HfCrAl4 (Pmma, #51) by r2SCAN meta-GGA -> shortest Cr–Al distance 2.38 Å, shortest Hf–Cr distance 2.71 Å
Sr4MnRe2O12 (R-3m) by r2SCAN+U -> shortest Re–O distance 1.82 Å, shortest Mn–O distance 2.09 Å, shortest Sr–O distance 2.66 Å
Hf4Pd15Al (P4/mmm, #123) by r2SCAN meta-GGA -> shortest Pd–Al distance 2.75 Å, shortest Pd–Pd bond length 2.75 Å, shortest Hf–Pd distance 2.76 Å
Ti4CuGa5 (P4/m) by r2SCAN meta-GGA -> shortest Ti–Cu distance 2.69 Å, shortest Ti–Ga distance 2.72 Å, shortest Ga–Ga bond length 2.76 Å
K2PdBr4F2 (C2/m, #12) by r2SCAN+rVV10 -> shortest Pd–F distance 1.95 Å, shortest Pd–Br distance 2.47 Å, shortest K–F distance 2.66 Å
NaAgAlF6 (P42nm) by r2SCAN meta-GGA -> shortest Al–F distance 1.78 Å, shortest Ag–F distance 2.12 Å, shortest Na–F distance 2.16 Å
CaRhSb2 (P4/nmm, #129) by r2SCAN meta-GGA -> shortest Rh–Sb distance 2.62 Å, shortest Sb–Sb bond length 3.08 Å, shortest Ca–Sb distance 3.28 Å
L10 FeAu by r2SCAN meta-GGA -> shortest Fe–Au distance 2.77 Å
La8CoRhIr2 (P2/m) by r2SCAN meta-GGA -> shortest La–Co distance 2.72 Å, shortest La–Ir distance 2.84 Å, shortest La–Rh distance 2.84 Å
MgPt2Ga (P4/mmm, #123) by r2SCAN meta-GGA -> shortest Mg–Pt distance 2.72 Å, shortest Pt–Ga distance 2.72 Å
RbSe2IO8 (C2/m, #12) by r2SCAN meta-GGA -> shortest Se–O distance 1.61 Å, shortest I–O distance 2.14 Å, shortest Rb–O distance 2.87 Å
Ba4CeV3O12 (Im-3m, #229) by r2SCAN+U -> shortest V–O distance 1.88 Å, shortest Ce–O distance 2.19 Å, shortest Ba–O distance 2.88 Å
Ba2AuN (R-3m, #166) by r2SCAN+rVV10 -> shortest Ba–N distance 2.76 Å, shortest Ba–Au distance 3.36 Å
Cu3Au7Al2 (P-1, #2) by r2SCAN meta-GGA -> shortest Cu–Au distance 2.47 Å, shortest Cu–Cu bond length 2.49 Å, shortest Au–Al distance 2.59 Å
Hf2Ni3Rh3 (Pmmm, #47) by r2SCAN meta-GGA -> shortest Ni–Ni bond length 2.65 Å, shortest Hf–Rh distance 2.67 Å, shortest Ni–Rh distance 2.67 Å
MgCu2Ga (Fm-3m, #225) by r2SCAN meta-GGA -> shortest Cu–Ga distance 2.61 Å, shortest Mg–Cu distance 2.61 Å